Calculated properties

With rVV10, we obtain for SrPbPI [#25] an energy of formation of -0.73 eV per atom. Calculations on Zr3Co2Cu3 [P-62m] with MACE-MPA-0 (machine-learned potential) yield an energy of formation of -0.22 eV per atom. Calculations on Cd2Mg5S4Se3 [#160] with optPBE-vdW (remark: doubtful: it includes the strain energy of another functional's geometry) yield an energy of formation of -1.26 eV per atom. With SevenNet-0 (machine-learned potential), we obtain for Ag2HgSiSe4 [Pmn21] an energy of formation of -0.28 eV per atom. Calculations on FePd3Ag [#63] with HSE06 (remark: doubtful: it includes the strain energy of another functional's geometry) yield an energy of formation of -0.21 eV per atom. Calculations on BaGa2B2S7 [#155] with WC yield an energy of formation of -0.71 eV per atom. Calculations on HfSn2S2Se4 [#156] with vdW-DF2 yield an energy of formation of -0.70 eV per atom. With vdW-DF3-opt2, we obtain for RbMgInTe2 [#67] an energy of formation of -0.62 eV per atom. With OFR2, we obtain for TiIr2 [Cmmm] an energy of formation of -0.82 eV per atom. Calculations on bismuth trioxide [#160] with RPA@r²SCAN yield an energy of formation of -1.15 eV per atom. When Bi2O3 (P21/c) is measured, the formation enthalpy is -573.9 kJ/mol. Calculations on PbZn2SnSe4 [#47] with HSE06 (remark: doubtful: it includes the strain energy of another functional's geometry) yield an energy of formation of -0.40 eV per atom. Calculations on UOs2 [#227] with HSE06 (remark: doubtful: it includes the strain energy of another functional's geometry) yield an energy of formation of -0.21 eV per atom. Calculations on Y6Sc2O [#225] with TM yield an energy of formation of -0.63 eV per atom. Calculations on InBAsSb [#123] with PBEsol yield an energy of formation of 0.76 eV per atom. Calculations on VWS2Se2 [P-3m1] with r²SCAN+D3(BJ)-ATM yield an energy of formation of -0.89 eV per atom. Calculations on Ca2Fe2Ge2C [#12] with r2SCAN (remark: doubtful: it includes the strain energy of another functional's geometry) yield an energy of formation of -0.29 eV per atom.